CCSD(T)//PBE0-D3(BJ) predicts that the gas-phase reaction MoO2Br2 → MoOBr2 + O (remark: not checked against measurements) has a ΔH_298K of reaction of 587.4 kJ/mol.

HSE06 gives C on O's site in alpha-Al2O3 (R-3c) (charge -1, spin 1/2, about C2 symmetry, nucleus: O with 4 Al at 1.86 to 1.94 Å, 2.9 Å from the atom with the most spin, mean of 2 alike) a ¹⁷O principal hyperfine coupling constant (smallest in magnitude) of -7.82 MHz, a ¹⁷O principal hyperfine coupling constant (middle by magnitude) of -7.86 MHz, an oxygen-17 hyperfine interaction tensor eigenvalue farthest from zero of -15.6 MHz and an A_iso^core(¹⁷O) of 1.75 MHz.

r²SCAN+rVV10 on rev-vdW-DF2 geometries predicts that an ordered monolayer of the phosphonic acid C8H19O3P (R-PO(OH)2 → RPO3H* + ½ H2, R = octyl) on bare W(110) (3.54 molecules per nm², 1 per cell) (remark: not checked against measurements) has a monolayer formation energy per molecule from the uncoated substrate and the vapor (negative values favorable) of -3.46 eV and a WF of the uncoated surface of 5.02 eV.

rev-vdW-DF2 on r²SCAN+rVV10 geometries gives one Ar atom on free-standing graphene with a six-atom hole (one ring) (physisorbed configuration) a size of the largest atomic moment that opposes the main one (in its PAW sphere) of 0.52 μB and a size of the largest atomic moment (in its PAW sphere) of 0.52 μB.

RPBE//rev-vdW-DF2 predicts that surface-bound SiBr3CH3 on (10-11)-oriented hexagonal MoSi2 with silicon termination (remark: the same calculation in rev-vdW-DF2 missed its lab check) has an adsorption energy (negative values indicate binding) of 0.23 eV and a ΔE_form (ref. CH4(g), SiH4(g), HBr(g), H2(g)) of -1.63 eV.

RPBE + Boltzmann transport with electron-phonon scattering gives rhombohedral SrCu2Ga (R-3m, #166) (remark: the same calculation in r2SCAN missed its lab check) a ρa(295 K), phonon-limited of 11.7 micro-ohm cm, a c-axis phonon-limited resistivity at 295 K of 77.0 micro-ohm cm, a resistivity due to phonon scattering at T = 295 K (1/σ_avg, with σ averaged over directions) of 16.3 micro-ohm cm and an electron mean free path at 295 K, ρλ/ρph of 6.66 nm.

rev-vdW-DF2 predicts that Sn_W with an adjacent S vacancy in freestanding single-layer 2H-WS2 (remark: a lower bound, as the guest's own compounds aren't counted; not checked against measurements) has a neutral defect formation energy under W-rich conditions, with μ_Sn referenced to α-Sn of 5.76 eV and a neutral defect formation energy under S-rich conditions, with μ_Sn referenced to α-Sn of 4.51 eV.

r2SCAN predicts that migration of the carbon interstitial in rock-salt titanium(III) nitride (path: the lowest for long-range travel) (remark: not checked against measurements) has an activation barrier for hopping of 1.91 eV, a migration volume (positive if pressure raises the barrier) of -1.7 Å3, a strain derivative of the migration barrier for biaxial strain in the (001) plane (tensile positive), minimum over orientations of 33 meV/%, a highest slope of migration energy vs. tensile biaxial strain in the (001) plane among hop orientations of 56 meV/%, a minimum strain derivative of the migration barrier over orientations, uniaxial stress along [100] (tensile strain positive) of 14 meV/% and a maximum strain derivative of the migration barrier over orientations, uniaxial stress along [100] (tensile strain positive) of 33 meV/%.